titanium silicide Ti5Si (R32), at 7.5 GPa
functional: WC
near-Fermi-level density of states (DOS, window half-width ≈ 0.2 eV): 0.916 states/eV per atom

VCu8 (I4/mmm)
functional: DFT (LDA)
remark: doubtful: it includes the strain energy of another functional's geometry
formation energy from the elements: 0.15 eV atom⁻¹

GeSi2C2Sn (I-4m2)
functional: DFT-HSE06
atomic volume: 15.4 Å3/atom

titanium tin platinum sulfide Ti2SnPtS8 (P2/m)
functional: r2SCAN+D3(BJ)
calculated density: 4.564 g/cm3
mean nearest-neighbor separation: 2.434 angstrom
unit-cell edge length a: 6.060 angstrom
b lattice parameter: 3.508 angstrom
unit cell dimension c: 11.40 angstrom
interaxial angle β in the conventional cell: 91.19 deg

hafnium indium selenide HfInSe2 (R-3m)
functional: PET-OMat-S (machine-learned potential)
remark: without LO-TO splitting
highest optical phonon frequency at Γ: 227 cm^-1

Sn2Cd6Se6TeS (Imm2)
functional: optPBE-vdW
remark: doubtful: it includes the strain energy of another functional's geometry
formation energy from the elements: -0.47 eV atom⁻¹

Nb2TaSiGe5 (C2), +2.4% biaxial strain in the (001) plane, other dimensions held
functional: PET-OMat-S (machine-learned potential)
strain-induced change in total energy: 17.28 meV/atom
avg. in-plane stress (+ = tension): 6.749 GPa

germanium carbide (GeC) (P3m1)
functional: DFT-HSE06
effective mass of electrons: 0.44 m_0

WCo2Pt (I4/mmm), at 5 GPa
functional: DFT-r2SCAN
remark: doubtful
atomic volume: 12.9 Å3/atom

Co6Cu3AlIn2 (C2/m)
functional: DFT-PBEsol
calculated density: 8.984 g/cm3
mean nearest-neighbor separation: 2.481 angstrom
unit-cell edge length a: 8.967 angstrom
b lattice parameter: 5.202 angstrom
unit cell dimension c: 6.347 angstrom
interaxial angle β in the conventional cell: 90.50 deg

CaRu2S5O (Cm), +2% uniaxial strain along [100], other dimensions held
functional: DFT-r2SCAN
mean nearest-neighbor separation: 2.152 angstrom
minimum first-shell distance around Ca: 2.242 angstrom
maximum distance from Ca to its first-shell neighbors: 2.242 angstrom

CoNi4 intermetallic (I4/mmm)
functional: DFT (LDA)
remark: without LO-TO splitting
highest optical phonon frequency at Γ: 305 cm^-1